We ran HSE06 hybrid DFT on monoclinic FeSbF<sub>4</sub> (No. 12) and found that its largest magnitude of the magnetisation integrated over one Fe-centred atomic sphere is 3.35 Bohr magnetons.

When hexagonal BaLi<sub>4</sub> (No. 194) is calculated with r2SCAN meta-GGA, the unscreened free-carrier plasma energy ħω_p is 2.65 eV, the lowest bare plasma energy over all polarisations is 2.40 eV, the energy of the lowest-lying plasmon is 6.05 eV, the localised surface plasmon Q factor (−ε<sub>1</sub>/ε<sub>2</sub>) for 633 nm light is 2.5, the solar energy absorption of an opaque layer is 19 % and the visible light transmittance of a 10 nm film is 63 %.

When tetragonal InTh<sub>8</sub> (No. 139) is calculated with r2SCAN meta-GGA, the plasma frequency is 4.30 eV, the rms Fermi velocity ⟨v_F²⟩^(1/2) is 4.09 ×10⁵ m/s, the figure of merit ρ<sub>0λ</sub> is 12.0 ×10⁻¹⁶ Ω m², the lowest Drude plasma frequency is 4.29 eV, the maximum plasma frequency is 4.30 eV and the ρλ along the most favorable axis is 11.8 ×10⁻¹⁶ Ω m².

When orthorhombic Co<sub>5</sub>MgY<sub>12</sub> (No. 71) is calculated with r2SCAN meta-GGA, the nearest-neighbour spacing d(Co–Co) is 2.16 Å, the closest Y–Co contact distance is 2.76 Å and the closest Y–Mg contact distance is 3.43 Å.